r2SCAN+U run on Na2Li2NiTeO6 (C2) finished: electron band mass = 0.54 m_0
r2SCAN+rVV10 run on C4H4Li2O6 (C2) finished: electron band mass = 4.50 m_0
r2SCAN+U+rVV10 run on strontium manganese tin chloride Sr2MnSnCl8 (P2/m, monoclinic) finished: electron band mass = 1.50 m_0
r2SCAN+rVV10 run on Ge3As2Se6 (R-3m, rhombohedral) finished: electron band mass = 0.23 m_0
r2SCAN+rVV10 run on AgIBr2 (C2/m, monoclinic) finished: electron band mass = 0.30 m_0
r2SCAN+rVV10 run on C6H10CdN4O8S2 (P21/c, monoclinic) finished: electron band mass = 3.20 m_0
r2SCAN+rVV10 run on C16H10N4O8Zn2 (P21/c, monoclinic) finished: electron band mass = 11.00 m_0
r2SCAN+U run on rubidium uranium chloride Rb3UCl6 (P21/c, monoclinic) finished: electron band mass = 0.88 m_0